Computed values

Within harmonic transition-state theory on optB88-vdW//rev-vdW-DF2, the reaction CH2C(O)CHC(C)O* → CH2C(O)CC(C)O* + H* on Mo(321) (remark: the same calculation in rev-vdW-DF2 missed its lab check on barriers) is found to have a log10 of the forward rate constant in s⁻¹ (200 °C) of 1.3, a log10 of the forward rate constant in s⁻¹ (300 °C) of 3.4, a log10 of the forward rate constant in s⁻¹ (400 °C) of 4.9 and a log10 of the backward rate constant in s⁻¹ (300 °C, per site at unit coverages) of 3.2.
C2H2(a) → CHC(a) + H(a) on the Ru(0001) facet was studied in harmonic transition-state theory on rev-vdW-DF2 (remark: this method missed its lab check on barriers), where its log10 of the forward rate constant in s⁻¹ (200 °C) equals 7.3, its log10 of the forward rate constant in s⁻¹ (300 °C) equals 8.3, its log10 of the forward rate constant in s⁻¹ (400 °C) equals 9.1, its log10 of the backward rate constant in s⁻¹ (300 °C, per site at unit coverages) equals 6.8 and its log10 of the reaction probability per collision from the gas (300 °C) equals 0.0.